Calculated properties

At the EAM (force field) level, WMoCuAl₅ (No. 123) (under +1.5% shear between [110] and [001]) shows an energy relative to the unstrained cell of 0.506 meV/atom and a shear stress of 0.671 GPa.

At the SCAN level, HfNiSi (F-43m) (+2.25% uniaxial strain along [001]) shows an energy relative to the unstrained cell of 6.267 meV/atom and a uniaxial stress, positive in tension of 5.433 GPa.

At the DFT-PBE level, CdZnS2 (P3m1) (-1.2% uniaxial strain along [0001]) shows an energy relative to the unstrained cell of 1.019 meV/atom and a uniaxial stress, positive in tension of -1.094 GPa.

According to Stillinger-Weber (force field), CdZn₄S₅ (No. 160) (uniaxial strain ε = -1% along [0001]) has an energy relative to the unstrained cell of 0.589 meV/atom and a uniaxial stress, positive in tension of -0.926 GPa.

At the Stillinger-Weber (force field) level, Cd₃Hg₂Te₅ (No. 160) (+2% (100) biaxial strain, out-of-plane dimension fixed) shows an energy relative to the unstrained cell of 8.082 meV/atom and a mean in-plane stress, positive in tension of 1.841 GPa.

At the MACE-MPA-0+D3(BJ) (machine-learned potential) level, Cu₂InGaS₄ (No. 82) (biaxially strained by -1% in the (001) plane) shows an energy relative to the unstrained cell of 0.873 meV/atom and a mean in-plane stress, positive in tension of -0.710 GPa.

At the PBE+D3(BJ) level, O3-NiO₂ (biaxially strained by +2.4% in the (0001) plane) shows an energy relative to the unstrained cell of 13.04 meV/atom and a mean in-plane stress, positive in tension of 8.000 GPa.

At the DFT-PBE level, Cd₆TeS₃Se₂ (No. 8) (+1% (001) biaxial strain, out-of-plane dimension fixed) shows an energy relative to the unstrained cell of 1.810 meV/atom and a mean in-plane stress, positive in tension of 0.985 GPa.

According to DFT-PBE, Sn3Ge5C2 (Imm2) (+3% biaxial strain in the (001) plane, other dimensions held) has an energy relative to the unstrained cell of 17.28 meV/atom and a mean in-plane stress, positive in tension of 4.021 GPa.

At the SevenNet-l3i5 (machine-learned potential) level, GdYTe₂ (No. 187) (+2.4% (11-20) biaxial strain, out-of-plane dimension fixed) shows an energy relative to the unstrained cell of 15.18 meV/atom and a mean in-plane stress, positive in tension of 3.211 GPa.

According to SevenNet-0 (machine-learned potential), In₅Bi₃ (No. 140) (+1.5% [110] uniaxial strain, lateral dimensions fixed) has an energy relative to the unstrained cell of 0.775 meV/atom and a uniaxial stress, positive in tension of 0.547 GPa.

According to PET-OMat-S (machine-learned potential), CaZrCo₄Si₄ (No. 12) (uniaxial strain ε = -0.75% along [010]) has an energy relative to the unstrained cell of 0.494 meV/atom and a uniaxial stress, positive in tension of -1.486 GPa.